α-quartz SiO2(10-10) with 7.6 vicinal silanols per nm², etch step (*O)3Si(OH) + H2O(g) + H2O(g) → (*O)2Si(OH)2 + *OH + H2O(g) (H2O breaking the Si-O back bond, with a second H2O as the proton's relay), simulation cell of 1.31 nm²
functional: r2SCAN+rVV10
computed initial thin-slab band gap including surface states: 6.44 eV
computed HOMO–LUMO gap of the thin slab after the step (including surface states, any gaseous product removed): 6.27 eV